First-principles data

With r2SCAN+rVV10, we obtain for C3H16Cd2N2O14S3 (P-1) a valence-band density-of-states effective mass of 12 m_0, a Nv at room temperature of 9.8e+20 per cm³ and a splitting of the top two valence bands of 0.00 eV.